Task: estimate the DFT-r2SCAN result for a F-for-C substitution paired with antisite Si on the C sublattice (F_C–Si_C) in 4H-silicon carbide (4H host, C1-symmetric defect of net charge 0).
Answer: F–Si bond length at the defect 1.628 Å and net spin magnetic moment 1 μB

Q: What does r²SCAN+rVV10 give for a surface F atom (bonded to Si, and to Zr of the adsorbate; level with the adsorbate-free surface's top heavy atom) beside reacted ZrCp(NMe2)3 (split into C9H17FN2Zr (with F from the slab, on F) and C2H6N (on Si)) on Si(100)-(2×1), with one F on each dimer atom (coverage 0.85 per nm²) (remark: other products may be lower)?
A: The d(F–Si) is 1.63 Å and the bond length between surface F and adsorbate Zr is 2.66 Å.